* free-standing HfO$_{2}$ slab (parent phase: monoclinic P21/c, orientation: (-111), cation layers: 6), after adsorption of 2 H$_{2}$O per 44 Å² on each of the two surfaces: r2SCAN on r2SCAN+rVV10 geometries (remark: the same calculation in r2SCAN+rVV10 missed its lab check) surface energy per unit area (mean of both faces, relative to the crystal and free H2O at 0 K) 0.2 J m-2, E$_{ads}$ per H$_{2}$O on the clean slab (negative if exothermic) -1.415 eV